When the cubic intermetallic AuZn(001) surface in P213, no. 198 (film thickness 7.5 Å) is calculated with DFT-PBEsol, the electron work function is 4.77 eV.